{"compound": "titanium monocarbide", "space_group": "Fm-3m", "system": "randomly distributed Ti vacancies, 12.0 defects per 100 lattice sites, i.e. 24% of the Ti sublattice", "method": "PBEsol", "remark": "many defects may have changed form on relaxing; some light atoms bonded to each other; not fully relaxed", "DOS at EF [states/(eV atom)]": 0.29}
{"compound": "Os2Al3", "space_group": "I4/mmm", "system": "randomly placed Al vacancies, 6.0 per 100 lattice sites, or 10% of the Al sites", "method": "LDA on PBEsol geometries", "DOS at EF [states/(eV atom)]": 0.51}
{"compound": "zirconium trialuminide", "space_group": "Pm-3m", "system": "randomly distributed Al vacancies, 5.8 defects per 100 lattice sites, i.e. 8% of the Al sublattice", "method": "LDA on PBEsol geometries", "DOS at EF [states/(eV atom)]": 0.31}
{"compound": "wolfram", "space_group": "Im-3m", "system": "randomly distributed H interstitials, c = 12.0/100 per lattice site", "method": "r2SCAN on PBEsol geometries", "DOS at EF [states/(eV atom)]": 0.48}
{"compound": "nickel monoaluminide", "space_group": "Pm-3m", "system": "substrate-free layer, 0.61 nm thick, parallel to the (110) plane, slab of 3 atomic layers, ordered Cl adlayer (8.6 atoms/nm²) on the top surface", "method": "PBEsol on rescaled r2SCAN geometries", "density of states at the Fermi energy per conductor atom [states/(eV atom)]": 0.426}
{"compound": "titanium", "space_group": "P63/mmc", "system": "randomly distributed O interstitials, c = 6.2/100 per lattice site", "method": "LDA on PBEsol geometries", "DOS at EF [states/(eV atom)]": 0.91}
{"compound": "scandium trialuminide", "space_group": "Pm-3m", "system": "substrate-free layer, 3.07 nm thick, parallel to the (111) plane, slab of 13 atomic layers, ordered H adlayer (3.5 atoms/nm²) on the top surface", "method": "RPBE on rescaled r2SCAN geometries", "density of states at the Fermi energy per conductor atom [states/(eV atom)]": 0.339}
{"compound": "copper", "space_group": "Fm-3m", "system": "substrate-free layer, 3.04 nm thick, parallel to the (100) plane, 17-layer slab", "method": "RPBE on rescaled r2SCAN geometries", "DOS at EF [states/(eV atom)]": 0.315}